At the ωB97X-D3(BJ) level, gaseous TaEtCl⁺ (triplet, rearranged, cation of: chloro(ethyl)tantalum) shows a smallest Ta–C separation of 2.070 Å and a Ta–Cl separation of 2.212 Å.
At the ωB97X-D3(BJ) level, gaseous TaCpCl4 (name: tetrachloro(cyclopentadienyl)tantalum) shows a shortest distance from the central tantalum atom to a ligand carbon atom of 2.395 Å, a maximum Ta–C distance (central atom to ligand) of 2.419 Å, a Ta(center)–Cl(ligand) distance of 2.349 Å, a minimum bond angle θ(Cl–Ta–Cl) of 84 °, a widest Cl–Ta–Cl angle of 142 ° and a θ_min(Cl–Ta–Cp) of 109 °.
According to PBE0-D3(BJ), gaseous TaMe3 (remark: a ground state's spin is unsure) has a shortest Ta-C bond in the coordination sphere of the central atom of 2.103 Å, a longest Ta–C coordination distance at the Ta center of 2.116 Å, a q(Ta) of the central atom, IAO of 1.01 e and a Bader charge of the central Ta atom of 1.55 e.